{"formula": "rhombohedral CsLaSeTe", "sg": "R3m", "xc": "MS-B86bl", "volume per atom [Å³/atom]": 41.2}
{"formula": "tetragonal Ti3In", "sg": "P4/mmm", "xc": "HSE12s", "volume per atom [Å³/atom]": 18.0}